AlScN₂ [P3m1] by LAK → m_h* (harmonic average over directions) 3.175 m_e
Al₂PSb [P3m1], at 2 GPa by DFT (PBEsol) (remark: doubtful: the gap is so narrow that the bands may be inverted) → m_h* (harmonic average over directions) 0.268 m_e
cubic BiK₃ [Fm3̄m] by r²SCAN+D3(BJ) → m_h* (harmonic average over directions) 0.374 m_e
zincblende CdTe [F4̄3m], +1.5% biaxial strain in the (001) plane, other dimensions held by mBJ → m_h* (harmonic average over directions) 0.300 m_e [experiment: unstrained CdTe (zincblende, F-43m): hole mass 0.66 m_e]
delafossite ScCuO₂ [R3̄m] by DFT (PBE) (remark: doubtful) → m_h* (harmonic average over directions) 0.948 m_e
delafossite AgInO2 [R-3m], +0.5% biaxial strain in the (0001) plane by DFT (PBEsol) (remark: doubtful: the gap is so narrow that the bands may be inverted) → m_h* (harmonic average over directions) 0.868 m_e
rutile MgF2 [P42/mnm], at 6 GPa by GLLB-SC → m_h* (harmonic average over directions) 3.511 m_e
Li₂SiN₂ [I4/mmm], on the lattice of Li2CN2 by DFT (r2SCAN) → m_h* (harmonic average over directions) 1.368 m_e